Simulation summary

Calculations on a pair made of a P substitutional on Si and a F substitutional on O in sinoite (Si<sub>2</sub>N<sub>2</sub>O) (charge -1, spin 1/2, about C1 symmetry) with DD-PBE0 on HSE06 geometries (remark: this charge is never the stable one) yield a total net spin on fluorine atoms of 0.00 electrons, a total net spin on nitrogen atoms of 0.27 electrons, a total net spin on oxygen atoms of 0.08 electrons, a total net spin on phosphorus atoms of 0.44 electrons and a total net spin on silicon atoms of 0.20 electrons.